Simulation summary

Compound & Symmetry & Case & Method & Result \\
\hline
Sr2NiUO6 & P21/c & - & r2SCAN+U & Wulff shape elongation 1.04; ECS flatness 1.025; percentage of total facet area from the dominant form in the equilibrium morphology 25 %; weighted surface energy γ̄ (Wulff shape) 1.06 J m-2; energy of formation for a particle 5 nanometres in size -2.906 eV atom⁻¹; sphericity (Wulff construction) 0.94 \\
S8 Sn2 Zr3 & C2/m & (100)-oriented surface & DFT (r2SCAN) & E$_{vac}$ − E$_{VBM}$ 5.34 eV \\